DFT results

- As5 Ga6 In1 P2 in Cm, neutral missing Ga atom (v_Ga) (site 6 of 6), supercell size: 42 atoms, reference: pure elements: mBEEF (remark: doubtful: it includes the strain energy of another functional's geometry) formation energy 3.91 eV